Calculated properties

According to DFT-HSE06, Cl substituting for O in rutile (titanium(IV) oxide) (remark: this method missed its lab check on levels) has a ZPL energy for hole capture by the 0 charge state of 3.22 eV, a Franck–Condon shift for hole capture at charge 0 of 0.93 eV, a mean phonon energy of the q → q + 1 hole-capture transition with q = 0 of 80 meV, a HR factor S, lower limit (h⁺ capture, charge state 0) of 11.6, a classical barrier for nonradiative hole capture in charge state 0 of 1.42 eV and a peak photon energy emitted if hole capture by the 0 charge state is radiative of 2.29 eV.

According to PBE0-D3(BJ), the gas-phase reaction BCl2(OH) → BCl2 + OH (remark: not checked against measurements) has a BDE_298 of 598.6 kJ/mol and a reaction entropy change at 298 K, 1 bar of 158 J/(mol K).

At the r2SCAN + T-matrix and Boltzmann transport level, antimony vacancies in aluminium antimonide (AlSb) (charge +3, no free-carrier scattering) (remark: this method missed its lab check on dopants that give free carriers; the defect's scattering is probably a little low; a lower structure may have been missed; this charge state may not be the stable one) shows a concentration of defects at which the phonon thermal conductivity at room temperature falls by 10% of 1.4e+18 per cm³ and a concentration of defects at which the phonon thermal conductivity at room temperature falls by 50% of 1.6e+19 per cm³.

According to transition-state theory on optB88-vdW//r2SCAN+rVV10, the reaction [C2F3O2]* + Hf(NMe2)4 → NMe2* + [C2F3O2]Hf(NMe2)3* (Hf(NMe2)4 = tetrakis(dimethylamido)hafnium) at a full inhibitor layer of CF3COOH (bound by CF3COOH → C2O2F3* + ½ H2; 6.3 per nm²) on bare ruthenium(0001) (1.57 nm² cell, gas at 10 Pa) (remark: not checked against measurements; from a constrained structure, not a true saddle; its electronic state is in doubt; the adsorbed precursor is ionized, so this holds only at about one per cell; with estimated vibrations) has a base-10 logarithm of the unimolecular rate constant from the adsorbed state in s⁻¹ at 250 °C of -51.9.

At the RPBE//r2SCAN+rVV10 level, the reaction O-H* + O-Zr(NMe2)3* → (O)2Zr(NMe2)2* + HNMe2 (later ligand exchange; following O-H* + Zr(NMe2)4 → O-Zr(NMe2)3* + HNMe2; the grafted Zr is bonded to one O and one OH of the surface) on amorphous InGaZnO4 with 6.9 OH/nm² (1.16 nm² cell) (remark: r2SCAN+rVV10 missed its lab check on barriers; a lower path may exist; may be largely strain; one patch of a glass that a learned potential made; the saddle may be that of another motion) shows an activation energy from an intermediate of 0.09 eV.

At the a collision-limit estimate on CCSD(T)//PBE0-D3(BJ) with Lindemann falloff level, the gas-phase reaction Al(iPr-amd)Cl2 → Al(iPr-amd)Cl + Cl (iPr-amd: N,N'-diisopropylacetamidinate) (remark: not checked against measurements) shows an upper bound on the rate constant as log10(k/s⁻¹), 300 °C, 100 Pa N2 of -30.0.

At the harmonic transition-state theory on rev-vdW-DF2 level, the *SiHN(C(CH3)(NCH(CH3)2))(CH(CH3)2) → *iPr-amd + *SiH step on copper (111) (iPr-amd: N,N'-diisopropylacetamidinate) (remark: this method missed its lab check on barriers) shows a log10 of the forward rate coefficient in s⁻¹ at 200 °C of 7.1, a log10 of the forward rate coefficient in s⁻¹ at 300 °C of 8.1, a log10 of the forward rate coefficient in s⁻¹ at 400 °C of 8.8 and a log10 of the reverse rate constant in s⁻¹ at 300 °C, per site at unit coverages of 10.1.

At the r2SCAN+rVV10 level, a 5-atom Cu cluster on bare TiC(100) (lowest form found, unreacted with the surface) (remark: this method missed its lab check) shows a binding energy per atom relative to isolated adatoms (positive = bound) of 0.73 eV, a ΔE for detaching one adatom to infinite separation on the surface of 0.69 eV, a per-atom energy with the bulk metal as zero of 0.79 eV, an E_b/n relative to isolated gas-phase atoms (positive = bound) of 3.35 eV and a splitting energy into 3-atom + 2-atom adsorbed clusters of 1.09 eV.

At the r2SCAN+rVV10 level, a short-circuited TaC(111)/HfO2(001)/TaC(111) capacitor with a polar Pca2_1 film and Ta-terminated electrodes (8 cation planes thick, rock-salt TaC strained to fit the film, abrupt single-domain model, polarization counted from cubic fluorite, planes counted from the interface that the polarization points away from) (remark: not checked against measurements) shows an out-of-plane polar off-centering of cations relative to anions in cation plane 2 of 0.29 Å, an out-of-plane polar off-centering of cations relative to anions in cation plane 3 of 0.31 Å, an out-of-plane polar off-centering of cations relative to anions in cation plane 4 of 0.31 Å, an out-of-plane polar off-centering of cations relative to anions in cation plane 5 of 0.32 Å, an out-of-plane polar off-centering of cations relative to anions in cation plane 6 of 0.32 Å and an out-of-plane polar off-centering of cations relative to anions in cation plane 7 of 0.32 Å.

According to DFT-HSE06, a trivalent silicon center bonded to one Si and two O atoms near the interface in SiO2-covered Si0.75Ge0.25(110) strained to match Si (1.4 Å into the amorphous SiO2 from interface 1, total charge 0, reaction: Si• + HCl → Si-Cl + H) (remark: one path at one site in one model; not checked against measurements) has a ΔE_IS vs. DB⁰ + HCl(g) of 0.69 eV, an E_TS − E(DB⁰) − E(HCl, gas) of 1.33 eV, a ΔE_FS vs. DB⁰ + HCl(g) of 0.65 eV and a ΔE of reaction, isolated reactants to isolated products of 0.51 eV.

According to harmonic transition-state theory on r2SCAN+rVV10//rev-vdW-DF2, the reaction Mo(C2H5)Cp2Cl* → Mo(C2H4)Cp2Cl* + H* on Mo(110) (remark: the same calculation in rev-vdW-DF2 missed its lab check on barriers; the barrier may be far too high, as the path may not begin at the reactant's lowest pose; only an estimate, as no saddle converged) has a log10 of the forward rate coefficient in s⁻¹ at 200 °C of 9.3, a log10 of the forward rate coefficient in s⁻¹ at 300 °C of 10.0 and a log10 of the forward rate coefficient in s⁻¹ at 400 °C of 10.4.

At the transition-state theory on HSE06-D3(BJ)//r2SCAN+rVV10 level, methoxo(methyl)bis(methylcyclopentadienyl)hafnium adsorbed on a full inhibitor layer of butylphosphonic acid (bound by BuPO3H2 + OH* → PC4H10O3* + H2O; 3.4 per nm²), less one molecule per cell, on amorphous SiO2 with 4.1 OH/nm² (1.45 nm² cell, gas at 10 Pa) (remark: not checked against measurements; a better pose may have been missed; one patch of a glass that a learned potential made; the slab has a lower form; with estimated vibrations) shows a log10 of the equilibrium site occupancy (fraction of sites) by the intact molecule at 250 °C, neglecting reactions of -6.2.

At the DFT-HSE06 level, H_i point defect near the interface of a-Al2O3 on a-InGa3Zn2O8 (0.6 Å into the amorphous InGa3Zn2O8 from interface 1, bonded to 1 O at charge +1, bonded to 1 Ga + 1 Zn at charge -1) (remark: one site in one model; a metastable level; the glass itself may hold the carrier; the H stays a proton, with its electrons on the stack's own atoms; not converged with the cell's size; its depth differs with its charge; this method missed its lab check) shows a thermodynamic charge-state transition energy (0/-1) measured from the valence band top of amorphous InGa3Zn2O8 of 2.49 eV, an E_CBM(a-InGa3Zn2O8) − ε(0/-1) of 0.37 eV, a thermodynamic charge-state transition energy (0/-1) measured from the valence band top of amorphous Al2O3 of 2.23 eV and an E_CBM(a-Al2O3) − ε(0/-1) of 3.20 eV.

At the r2SCAN-D4//PBE0-D3(BJ) level, the gas-phase reaction [LiBr]2 → 2 LiBr shows a dissociation enthalpy at 298 K of 197.3 kJ/mol.

According to r2SCAN+rVV10, a free-standing ZrO2 slab (parent phase: tetragonal P42/nmc, orientation: (100), cation layers: 8) (indexed on a 3.6 × 3.6 × 5.2 Å cell, with 3 NH3 taken up on each face per 37 Å² cell) (remark: not checked against measurements) has a mean QTAIM charge of the cations in cation plane 1 from the surface (top and bottom averaged) of 2.65 e, a mean QTAIM charge of the cations in cation plane 2 from the surface (top and bottom averaged) of 2.69 e, a mean QTAIM charge of the cations in cation plane 3 from the surface (top and bottom averaged) of 2.68 e and a mean QTAIM charge of the cations in cation plane 4 from the surface (top and bottom averaged) of 2.69 e.

According to r2SCAN+rVV10, a free-standing (001) film of 6 cation layers cut from polar orthorhombic (Pca21) HfO2 (polar axis c, 1×2 cell, with 2 × (OH⁻ added on the positive face and H⁺ added on the negative face), doped with 1 Y for Hf and 1 interstitial H per 52 Å² cell, dopants in the outermost cation layer at the polarization's positive face) (remark: not checked against measurements; sensitive to the arrangement of H) has a change in the vacuum level difference across the slab relative to the undoped slab (positively polarised face minus negatively polarised face) of -0.56 eV.

According to DFT-r2SCAN, In substituting for Si in 3C-carborundum (F-43m, #216) has a Q_Bader(In), q = -1 of 1.24 e.

According to optB88-vdW//rev-vdW-DF2, the reaction CCCCC* → CCCC* + C* on Al/Ir-terminated IrAl(110) (remark: the same calculation in rev-vdW-DF2 missed its lab check) has an activation energy from the adsorbed reactant of 2.01 eV.

At the ωB97M-V//ωB97X-D3(BJ) level, the gas-phase dissociative ionization e⁻ + MoCp2H → MoCp2⁺ + H + 2 e⁻ (remark: not checked against measurements) shows a thermochemical threshold at 0 K of 8.48 eV.

According to r2SCAN+rVV10, the reaction O-H* + WF6 → O-WF5* + HF at a full inhibitor layer of aniline (bound by aniline + OH* → C6H6N* + H2O; 4.5 per nm²) on amorphous Al2O3 with 7.2 OH per nm² (1.11 nm² cell) (remark: not checked against measurements; one patch of a glass that a learned potential made; the slab has a lower form) has a ΔE_rxn (separated reactants → separated products) of 0.71 eV.

According to r2SCAN+rVV10 on rescaled rev-vdW-DF2 geometries, hydrogen ingress at the Al/Rh-terminated (110) face of RhAl (1.3 H atoms/nm², from its most stable site on the surface to that up to 2.15 Å deep) (remark: not checked against measurements) has an overall energy barrier without zero-point correction of 1.31 eV.

At the PBEsol on HSE06 geometries level, C on Si's site next to interstitial Cr in diamond cubic Si (Fd-3m) (charge 0, spin 2, about Cs symmetry, nucleus: C with 3 Si at 1.91 to 1.94 Å and 1 Cr at 2.08 Å, part of the defect, 2.08 Å from the atom with the most spin) (remark: rough, as it's sensitive to the k-mesh) shows an A_iso(¹³C) of -2.19 MHz and a ¹³C anisotropic hyperfine parameter b (A∥ = a + 2b) of -1.34 MHz.

At the a collision-limit estimate on CCSD(T)//PBE0-D3(BJ) level, the gas-phase reaction MoCl6 → MoCl5 + Cl (remark: not checked against measurements) shows a log10 of the upper limit to the high-pressure-limit rate constant (s⁻¹) at 200 °C of 5.6, a log10 of the upper limit to the high-pressure-limit rate constant (s⁻¹) at 300 °C of 7.7 and a log10 of the upper limit to the high-pressure-limit rate constant (s⁻¹) at 400 °C of 9.2.

According to DFT-r2SCAN, Ta substituting for W in 2H-tungsten(IV) selenide (2H polytype, at the measured lattice, charge -1) has an average Bader charge of 6 Se atoms 2.6 Å from the defect center of -0.63 e, an average Bader charge of 6 W atoms 3.3 Å from the defect center of 1.05 e and an average Bader charge of 3 Se atoms 4.1 Å from the defect center of -0.56 e.